substrate-free ZrO2 film with a thickness of 8 cation layers, cut parallel to the (110) plane of the polar Pca21 crystal, polar c axis, coverage of 1 HCl per 37 Å² on each face by r2SCAN+rVV10 (remark: not checked against measurements) -> surface excess stress parallel to the cell edge of length 5.08 Å (positive values indicate tension) -1.29 N/m, τ_⊥ (surface stress normal to the 5.08 Å cell edge, tension positive) 0.79 N/m, shear surface stress abs(f_12) (axis 1 along the 5.08 Å lattice vector) 0.01 N/m
gas-phase reaction SeO2(OH)⁻ → SeO(OH) + O⁻ by ωB97M-V//ωB97X-D3(BJ) (remark: not checked against measurements) -> ΔE_diss(0 K) 4.89 eV
reaction Rh(cod)* → Rh(cyclo[CCH2CH2CHCHCH2CH2CH])* + H* on Rh(211), cod: 1,5-cyclooctadiene by optB88-vdW//rev-vdW-DF2 (remark: the same calculation in rev-vdW-DF2 missed its lab check) -> activation energy (E_a) relative to the adsorbed reactant state 0.32 eV
SiOCH model surface of methylated a-SiO2 (2.8 Si-CH3/nm², 1.4 OH/nm²), reaction O-H* + Ru(EtCp)2 → O-Ru(EtCp)* + EtCpH (Ru(EtCp)2 = bis(ethylcyclopentadienyl)ruthenium) at a full inhibitor layer of hexamethyldisilazane (bound by SiMe3(NHSiMe3) + H* → SiC3H9* + SiC3H11N; 0.7 per nm²), 1.45 nm² supercell by optB88-vdW//r2SCAN+rVV10 (remark: not checked against measurements; one patch of a glass that a learned potential made; the slab may have a lower form) -> apparent barrier (transition state vs. separated reactants) 1.31 eV, activation energy E_a referenced to the adsorbed state 2.28 eV, transition-state energy difference between the inhibited and uninhibited surfaces (inhibited − uninhibited, each at its best site) 0.50 eV, adsorbed-product state energy with respect to the isolated reactants 0.46 eV, reaction energy to the fully separated products, referenced to the separated reactants 2.17 eV
amorphous HfO2 with 6.7 OH/nm², reaction O-H* + Hf(MeCp)2Me(OMe) → O-Hf(MeCp)2Me* + MeOH (Hf(MeCp)2Me(OMe) = methoxo(methyl)bis(methylcyclopentadienyl)hafnium) at a full inhibitor layer of acetic acid (bound by AcOH + OH* → C2H3O2* + H2O; 6.7 per nm²), less one molecule per cell,, lateral cell area 1.19 nm², under 10 Pa of gas by transition-state theory on rev-vdW-DF2//r2SCAN+rVV10 (remark: not checked against measurements; a surface atom is drawn up, over an unknown barrier; an unconfirmed saddle; one patch of a glass that a learned potential made; with estimated vibrations) -> Arrhenius activation energy at 250 °C, relative to the adsorbed state 1.52 eV, log10 of the rate constant from the adsorbed state in s⁻¹ at 250 °C -3.9, log10 of the reverse rate constant in s⁻¹ at 250 °C 7.7, log10 of the reaction probability at 250 °C -17.0
reaction iPr-amd* → CH3CH(CH2)NC(CH3)NCH(CH3)CH3* + H* on Al/Ni-terminated NiAl(110), iPr-amd: N,N'-diisopropylacetamidinate by rev-vdW-DF2 (remark: this method missed its lab check) -> activation energy (E_a) relative to the adsorbed reactant state 1.20 eV
gas-phase FeF2(CO)⁺ production via e⁻ + FeF2(CO)2 → FeF2(CO)⁺ + CO + 2e⁻ by r2SCAN-D4//ωB97X-D3(BJ) (remark: not checked against measurements) -> thermochemical threshold at 0 K 10.26 eV
an isolated pair of neutral Y and Hf atoms, lowest electronic state found, relative to the separate atoms by scalar-relativistic ωB97M-V (remark: not checked against measurements; lacks spin-orbit coupling, which matters here) -> interatomic potential energy U(r) at r = 1.8 Å 5.847 eV, interatomic potential energy U(r) at r = 2 Å 1.397 eV, interatomic potential energy U(r) at r = 2.2 Å -0.163 eV, interatomic potential energy U(r) at r = 2.4 Å -0.752 eV